Calculations on corundum-type Mg<sub>4</sub>Nb<sub>2</sub>O<sub>9</sub> with HSE06 (remark: without LO-TO splitting) yield an ω<sub>max</sub>(Γ) of 825 1/cm. With r2SCAN with the coupling to phonons, we obtain for Ge1 Ta1 (P2<sub>1</sub>3, no. 198) an electronic specific heat coefficient γ calculated with r2SCAN of 1.87 mJ/(mol K²). With HSE06, we obtain for Ba1 Sb1 Te3 (P2<sub>1</sub>2<sub>1</sub>2<sub>1</sub>, no. 19) a total magnetic moment per atom of 0.00 μ_B/atom. With HSE06, of the electrons alone, at long wavelengths, we obtain for tin(IV) oxide (SnO<sub>2</sub>) (P3<sub>1</sub>21, no. 152) a Δn of 0.030 and a refractive index (RI) of 1.719. Measurements on SnO2 (cassiterite (tetragonal), P42/mnm) find a size of the birefringence of 0.096. Measurements on SnO2 (tetragonal, P42/mnm) find a refractive index of 1.996 (at 589 nm).